First-principles data

According to DFT (r2SCAN), yttrium platinum sulfide (Y6PtS4) [Cmcm] has an E_coh (SOC) of 5.69 eV/atom.

According to r2SCAN+U, potassium magnesium nickel fluoride (K3Mg2NiF9) [P-3m1] has a cell volume per atom of 13 A^3/atom.

According to DFT (r2SCAN), the Ca-Al-Bi compound Ca5Al5Bi [P-6m2] has an Al 3p orbital occupancy per atom of 2.7, a centroid of the occupied Al 3p PDOS (E_F = 0) of -2.69 eV, a Bi 6s orbital occupancy per atom of 1.9, a centroid of the occupied Bi 6s PDOS (E_F = 0) of -11.12 eV, a Bi 6p orbital occupancy per atom of 4.7 and a centroid of the occupied Bi 6p PDOS (E_F = 0) of -2.57 eV.

According to DFT (r2SCAN), scandium indium iridium oxide (ScInIrO6) [P-31c] has an energy above hull (E_hull) of 67 meV/atom, an E_coh of 5.24 eV/atom, a mass density of 6.97 g cm⁻³ and a ΔH_f (incl. SOC) of -1.847 eV/atom.